Computed values

We ran r²SCAN+rVV10 on monoclinic ordered InI₀.₇₅Br₀.₂₅ [#13] and found that its average volume per atom is 36.0 Å^3/atom.
We ran r²SCAN+rVV10 on rhombohedral Zr₃TaTe₈ (zirconium tantalum telluride) [#166] and found that its average volume per atom is 30.7 Å^3/atom.
When Pt5AlP [P4/mmm] is calculated with DFT-r2SCAN, the average volume per atom is 14.9 Å^3/atom.
We ran DFT-r2SCAN on triclinic RaS₂O₇ [#2] and found that its average volume per atom is 15.9 Å^3/atom.
When Y5Au2In [I4/mcm] is calculated with DFT-r2SCAN, the average volume per atom is 26.9 Å^3/atom.
When tetragonal LaV₂Ge₂ (lanthanum vanadium germanide) [#139] is calculated with DFT-r2SCAN, the average volume per atom is 19.4 Å^3/atom.
When orthorhombic Ba-Rh-Pd-Bi compound Ba₂RhPdBi₄ [#38] is calculated with r²SCAN+rVV10, the average volume per atom is 30.0 Å^3/atom.
When cubic Ti-Nb-W-Ir compound TiNbWIr [#216] is calculated with DFT-r2SCAN, the average volume per atom is 15.8 Å^3/atom.